Calculated properties

Within DFT (PBEsol), the (100) surface of VFePtPd (I-4m2) (3.8 Å film) (remark: doubtful) is found to have a work function φ of 4.87 eV.
A (101̄0) slab of MAX-phase V₂GaC (7.5 Å film) was studied in DFT (r2SCAN), where its work function φ equals 4.19 eV.
A sheet of HfMoSn2Se8 (C2/m) (2 layers) was studied in DFT (PBEsol) (remark: not the ground state; doubtful), where its work function φ equals 5.79 eV.
A (0 0 1) slab of Ag₂Cu₃ (P4/nmm, tetragonal) (16.4 Å film) was studied in DFT (r2SCAN), where its work function φ equals 4.24 eV.
Within hybrid DFT (HSE06), an ultrathin sheet of NiNb₂S₄Se₂ is found to have a work function φ of 5.53 eV.
Within HSE12s, a (0001) surface slab of CrAl₃ (about 9 Å thick) (remark: doubtful) is found to have a work function φ of 4.23 eV.
The (10-11) surface of Au2AgSn4 (R-3m) (7.8 Å film) was studied in DFT (r2SCAN), where its work function φ equals 4.23 eV.
Within TM, a (1 1 0) slab of HfZrBi (I4mm, tetragonal) (7.9 Å film) is found to have a work function φ of 3.77 eV.
The (11-20) surface of Cr4AuGeC2 (P-6m2) (7.2 Å film) was studied in DFT (PBEsol), where its work function φ equals 4.44 eV.
A (0 0 1) slab of V₂CuGa (P2₁/m, monoclinic) (8.3 Å film) was studied in hybrid DFT (HSE06), where its work function φ equals 5.21 eV.
A (1 0 0) slab of TiNb₂Ge₂ (P4/mbm, tetragonal) (10.1 Å film) was studied in DFT (r2SCAN), where its work function φ equals 4.07 eV.
A (1 1 0) slab of Mg₂Au₃Bi (P4/mmm, tetragonal) (9.4 Å film) was studied in HSE12s, where its work function φ equals 4.11 eV.
Within DFT (PBEsol), a (1 0 1) slab of RhPt₄Al₅ (P4/m, tetragonal) (5.6 Å film) is found to have a work function φ of 4.54 eV.
Within DFT (PBEsol), the (110) surface of YSc2Pd3 (P4/mmm) (4.7 Å film) is found to have a work function φ of 3.25 eV.
Within BEEF-vdW, a (1 0 0) slab of Pt₄Pd₃ (Immm, orthorhombic) (6.9 Å film) is found to have a work function φ of 5.10 eV.
Within BEEF-vdW, a (1 0 1) slab of Hf₄CuZn (P4/mcc, tetragonal) (3.9 Å film) is found to have a work function φ of 3.98 eV.